DFT results

PBEsol predicts that hexagonal Ti5Mg [P-6m2] (P = 10 GPa) has a mean atomic volume of 16 A^3/atom.